First-principles data

| Formula | Space group | Functional | States at the Fermi level [per eV per atom] |
|---|---|---|---|
| CuIr₈ | I4/mmm | r²SCAN | 0.98 |